Simulation summary

r2SCAN+SOC predicts that NbMoPt4 in Pmmm has a density of states within about 0.2 eV of the Fermi energy of 0.564 states/eV per atom.
rSCAN gives Ba2PdAgC in P4/mmm a calculated band gap E_g of 0.0 eV.